DFT results

1. bare a-InGaZnO4, Zn atom (bonded to 2 C, and to O and Zn of the surface) of intact adsorbed ZnEt2, adsorption density 0.86 nm⁻²: HSE06 ΔSCF on r2SCAN+rVV10 geometries (remark: its lab check passed, but had no case like this; one small patch, and a learned potential made the glass; at best metastable, as a reacted form is lower) Zn 2p3/2 CLS relative to the substrate component 0.75 eV
2. hydroxylated w-ZnO(0001) with a bridging OH coverage of 5.6 nm⁻², Zn atom (in C2H5Zn; bonded to C, and to 2 O of the surface) of the adsorbed product of the step O-H* + ZnEt2 → O-ZnEt* + C2H6, adsorption density 0.92 nm⁻²: PBEsol ΔSCF on r2SCAN+rVV10 geometries (remark: its lab check passed, but had no case like this; the slab has an unscreened polarization field; the slab's own field lowers the top's lines by roughly 0.2 eV against the substrate's; the product may have lower forms) Zn 2p3/2 CLS relative to the substrate component 0.67 eV